Within SevenNet-0 (machine-learned potential), AlGa3P2Sb2 in P3m1, no. 156 is found to have a lowest optical phonon at the zone centre (negative if imaginary) of 28.12 cm⁻¹.
Within PBEsol, Sr3La2O6 in I4/mmm is found to have a lowest optical phonon at the zone centre (negative if imaginary) of -144.9 cm⁻¹, a mean electronic relative permittivity of 4.167, a long-wavelength refractive index (mean over directions) of 2.041 and a birefringence (extraordinary less ordinary index) of 0.008.